{"compound": "monoclinic ReBaAsO₇", "space_group": "P2₁", "method": "a learned potential, on slabs that it relaxed and DFT didn't", "average surface energy of the equilibrium crystal shape from slabs relaxed with a machine-learned potential rather than DFT [J m⁻²]": 0.49, "fractional contribution of the dominant facet family to the Wulff surface area, using MLFF-relaxed rather than DFT-relaxed slabs [%]": 34, "flatness of the Wulff polyhedron based on surface slabs relaxed only with a machine-learned force field": 1.22, "Wulff shape elongation (MLIP-relaxed slabs, no DFT relaxation)": 1.19, "sphericity Ψ of the Wulff construction from slabs optimized with a machine-learned interatomic potential and not with DFT": 0.87}
{"compound": "tetragonal Co₂KGe₂", "space_group": "I4/mmm", "method": "a learned potential, on slabs that it relaxed and DFT didn't", "average surface energy of the equilibrium crystal shape from slabs relaxed with a machine-learned potential rather than DFT [J m⁻²]": 0.88, "fractional contribution of the dominant facet family to the Wulff surface area, using MLFF-relaxed rather than DFT-relaxed slabs [%]": 32, "flatness of the Wulff polyhedron based on surface slabs relaxed only with a machine-learned force field": 1.87, "Wulff shape elongation (MLIP-relaxed slabs, no DFT relaxation)": 1, "sphericity Ψ of the Wulff construction from slabs optimized with a machine-learned interatomic potential and not with DFT": 0.89}
{"compound": "monoclinic ZnAgF₄", "space_group": "P2₁/c", "method": "a learned potential, on slabs that it relaxed and DFT didn't", "average surface energy of the equilibrium crystal shape from slabs relaxed with a machine-learned potential rather than DFT [J m⁻²]": 0.42, "fractional contribution of the dominant facet family to the Wulff surface area, using MLFF-relaxed rather than DFT-relaxed slabs [%]": 44, "flatness of the Wulff polyhedron based on surface slabs relaxed only with a machine-learned force field": 2, "Wulff shape elongation (MLIP-relaxed slabs, no DFT relaxation)": 1.01, "sphericity Ψ of the Wulff construction from slabs optimized with a machine-learned interatomic potential and not with DFT": 0.84}
{"compound": "cubic InMg₃NaTe₅", "space_group": "P2₁3", "method": "a learned potential, on slabs that it relaxed and DFT didn't", "average surface energy of the equilibrium crystal shape from slabs relaxed with a machine-learned potential rather than DFT [J m⁻²]": 0.37, "fractional contribution of the dominant facet family to the Wulff surface area, using MLFF-relaxed rather than DFT-relaxed slabs [%]": 100, "flatness of the Wulff polyhedron based on surface slabs relaxed only with a machine-learned force field": 1, "Wulff shape elongation (MLIP-relaxed slabs, no DFT relaxation)": 1, "sphericity Ψ of the Wulff construction from slabs optimized with a machine-learned interatomic potential and not with DFT": 0.90}
{"compound": "tetragonal Zn₂Ir₄KAs₂", "space_group": "P4/mmm", "method": "a learned potential, on slabs that it relaxed and DFT didn't", "average surface energy of the equilibrium crystal shape from slabs relaxed with a machine-learned potential rather than DFT [J m⁻²]": 0.98, "fractional contribution of the dominant facet family to the Wulff surface area, using MLFF-relaxed rather than DFT-relaxed slabs [%]": 54, "flatness of the Wulff polyhedron based on surface slabs relaxed only with a machine-learned force field": 2.79, "Wulff shape elongation (MLIP-relaxed slabs, no DFT relaxation)": 1, "sphericity Ψ of the Wulff construction from slabs optimized with a machine-learned interatomic potential and not with DFT": 0.78}
{"compound": "tetragonal Ga₂BaSi₄Te₁₂", "space_group": "I422", "method": "a learned potential, on slabs that it relaxed and DFT didn't", "average surface energy of the equilibrium crystal shape from slabs relaxed with a machine-learned potential rather than DFT [J m⁻²]": 0.29, "fractional contribution of the dominant facet family to the Wulff surface area, using MLFF-relaxed rather than DFT-relaxed slabs [%]": 47, "flatness of the Wulff polyhedron based on surface slabs relaxed only with a machine-learned force field": 1, "Wulff shape elongation (MLIP-relaxed slabs, no DFT relaxation)": 2.42, "sphericity Ψ of the Wulff construction from slabs optimized with a machine-learned interatomic potential and not with DFT": 0.84}
{"compound": "hexagonal Pd₆SrNa₂CsB₂", "space_group": "P6/mmm", "system": "face: (0 0 1)", "method": "a learned potential, on slabs that it relaxed and DFT didn't", "average surface energy of the equilibrium crystal shape from slabs relaxed with a machine-learned potential rather than DFT [J m⁻²]": 0.67, "fractional contribution of the dominant facet family to the Wulff surface area, using MLFF-relaxed rather than DFT-relaxed slabs [%]": 49, "flatness of the Wulff polyhedron based on surface slabs relaxed only with a machine-learned force field": 2.11, "Wulff shape elongation (MLIP-relaxed slabs, no DFT relaxation)": 1, "sphericity Ψ of the Wulff construction from slabs optimized with a machine-learned interatomic potential and not with DFT": 0.81, "Wulff area fraction of {001} from slabs relaxed with a machine-learned potential and not with DFT [%]": 49}
{"compound": "orthorhombic TiY₂O₅", "method": "a learned potential, on slabs that it relaxed and DFT didn't", "average surface energy of the equilibrium crystal shape from slabs relaxed with a machine-learned potential rather than DFT [J m⁻²]": 1.17, "fractional contribution of the dominant facet family to the Wulff surface area, using MLFF-relaxed rather than DFT-relaxed slabs [%]": 52, "flatness of the Wulff polyhedron based on surface slabs relaxed only with a machine-learned force field": 1.23, "Wulff shape elongation (MLIP-relaxed slabs, no DFT relaxation)": 1.07, "sphericity Ψ of the Wulff construction from slabs optimized with a machine-learned interatomic potential and not with DFT": 0.87}
{"compound": "cubic CuNaS", "space_group": "P2₁3", "method": "a learned potential, on slabs that it relaxed and DFT didn't", "average surface energy of the equilibrium crystal shape from slabs relaxed with a machine-learned potential rather than DFT [J m⁻²]": 0.42, "fractional contribution of the dominant facet family to the Wulff surface area, using MLFF-relaxed rather than DFT-relaxed slabs [%]": 45, "flatness of the Wulff polyhedron based on surface slabs relaxed only with a machine-learned force field": 1, "Wulff shape elongation (MLIP-relaxed slabs, no DFT relaxation)": 1, "sphericity Ψ of the Wulff construction from slabs optimized with a machine-learned interatomic potential and not with DFT": 0.96}
{"compound": "rhombohedral PtSrBa", "space_group": "R3̄m", "method": "a learned potential, on slabs that it relaxed and DFT didn't", "average surface energy of the equilibrium crystal shape from slabs relaxed with a machine-learned potential rather than DFT [J m⁻²]": 0.41, "fractional contribution of the dominant facet family to the Wulff surface area, using MLFF-relaxed rather than DFT-relaxed slabs [%]": 41, "flatness of the Wulff polyhedron based on surface slabs relaxed only with a machine-learned force field": 1.98, "Wulff shape elongation (MLIP-relaxed slabs, no DFT relaxation)": 1, "sphericity Ψ of the Wulff construction from slabs optimized with a machine-learned interatomic potential and not with DFT": 0.85}
{"compound": "hexagonal La₃O", "space_group": "P6₃/mcm", "method": "a learned potential, on slabs that it relaxed and DFT didn't", "average surface energy of the equilibrium crystal shape from slabs relaxed with a machine-learned potential rather than DFT [J m⁻²]": 0.87, "fractional contribution of the dominant facet family to the Wulff surface area, using MLFF-relaxed rather than DFT-relaxed slabs [%]": 39, "flatness of the Wulff polyhedron based on surface slabs relaxed only with a machine-learned force field": 1, "Wulff shape elongation (MLIP-relaxed slabs, no DFT relaxation)": 1.15, "sphericity Ψ of the Wulff construction from slabs optimized with a machine-learned interatomic potential and not with DFT": 0.97}
{"compound": "LiRu2Cu", "space_group": "P-3m1", "method": "a learned potential, on slabs that it relaxed and DFT didn't", "average surface energy of the equilibrium crystal shape from slabs relaxed with a machine-learned potential rather than DFT [J m⁻²]": 1.39, "fractional contribution of the dominant facet family to the Wulff surface area, using MLFF-relaxed rather than DFT-relaxed slabs [%]": 55, "flatness of the Wulff polyhedron based on surface slabs relaxed only with a machine-learned force field": 2.42, "Wulff shape elongation (MLIP-relaxed slabs, no DFT relaxation)": 1, "sphericity Ψ of the Wulff construction from slabs optimized with a machine-learned interatomic potential and not with DFT": 0.78}
{"compound": "trigonal strontium nickel niobate", "space_group": "P3̄c1", "method": "a learned potential, on slabs that it relaxed and DFT didn't", "average surface energy of the equilibrium crystal shape from slabs relaxed with a machine-learned potential rather than DFT [J m⁻²]": 1.39, "fractional contribution of the dominant facet family to the Wulff surface area, using MLFF-relaxed rather than DFT-relaxed slabs [%]": 32, "flatness of the Wulff polyhedron based on surface slabs relaxed only with a machine-learned force field": 1.1, "Wulff shape elongation (MLIP-relaxed slabs, no DFT relaxation)": 1, "sphericity Ψ of the Wulff construction from slabs optimized with a machine-learned interatomic potential and not with DFT": 0.97}
{"compound": "hexagonal magnesium boronitride", "space_group": "P6₃/mmc", "method": "a learned potential, on slabs that it relaxed and DFT didn't", "average surface energy of the equilibrium crystal shape from slabs relaxed with a machine-learned potential rather than DFT [J m⁻²]": 1.41, "fractional contribution of the dominant facet family to the Wulff surface area, using MLFF-relaxed rather than DFT-relaxed slabs [%]": 53, "flatness of the Wulff polyhedron based on surface slabs relaxed only with a machine-learned force field": 1, "Wulff shape elongation (MLIP-relaxed slabs, no DFT relaxation)": 1.88, "sphericity Ψ of the Wulff construction from slabs optimized with a machine-learned interatomic potential and not with DFT": 0.90}
{"compound": "orthorhombic InRbAsTe", "space_group": "Cmcm", "method": "a learned potential, on slabs that it relaxed and DFT didn't", "average surface energy of the equilibrium crystal shape from slabs relaxed with a machine-learned potential rather than DFT [J m⁻²]": 0.34, "fractional contribution of the dominant facet family to the Wulff surface area, using MLFF-relaxed rather than DFT-relaxed slabs [%]": 28, "flatness of the Wulff polyhedron based on surface slabs relaxed only with a machine-learned force field": 1.14, "Wulff shape elongation (MLIP-relaxed slabs, no DFT relaxation)": 1.17, "sphericity Ψ of the Wulff construction from slabs optimized with a machine-learned interatomic potential and not with DFT": 0.95}
{"compound": "monoclinic Zr₅Bi₂O₁₃", "space_group": "P2₁/c", "system": "face: (1 7 -1)", "method": "a learned potential, on slabs that it relaxed and DFT didn't", "average surface energy of the equilibrium crystal shape from slabs relaxed with a machine-learned potential rather than DFT [J m⁻²]": 0.77, "fractional contribution of the dominant facet family to the Wulff surface area, using MLFF-relaxed rather than DFT-relaxed slabs [%]": 54, "flatness of the Wulff polyhedron based on surface slabs relaxed only with a machine-learned force field": 2.87, "Wulff shape elongation (MLIP-relaxed slabs, no DFT relaxation)": 1.11, "sphericity Ψ of the Wulff construction from slabs optimized with a machine-learned interatomic potential and not with DFT": 0.76, "area fraction of {17−1} facets in the Wulff shape (MLIP-relaxed slabs, no DFT relaxation) [%]": 18}